Task: estimate the r2SCAN with HSE06 band edges result for an interstitial carbon atom in zircon (ZrSiO<sub>4</sub>) (remark: a lower state may be missing).
Answer: zero-phonon line (ZPL) for electron capture at q = +2 3.28 eV, relaxation energy E<sub>rel</sub> (electron capture, initial charge +2) 1.24 eV, ⟨ħω⟩ (e⁻ capture, initial q = +2) 117 meV, lower-bound Huang-Rhys factor for capture of an electron by the defect with charge +2 10.6, classical electron capture barrier for charge state +2 0.84 eV and 300 K emission peak width (FWHM) for capture of a CBM electron by the +2 charge state 0.91 eV

Q: What does DFT-HSE06 give for chromium at the magnesium position in MgZnSe<sub>2</sub> in P-4m2, no. 115 (alloy with ordered site occupancies) (remark: this method missed its lab check on levels)?
A: The zero-phonon line (ZPL) for electron capture at q = +1 is 2.19 eV, the relaxation energy E<sub>rel</sub> (electron capture, initial charge +1) is 0.44 eV, the ⟨ħω⟩ (e⁻ capture, initial q = +1) is 25 meV, the lower-bound Huang-Rhys factor for capture of an electron by the defect with charge +1 is 17.4, the classical electron capture barrier for charge state +1 is 1.73 eV and the free-to-bound emission peak (radiative electron capture, initial q = +1) is 1.75 eV.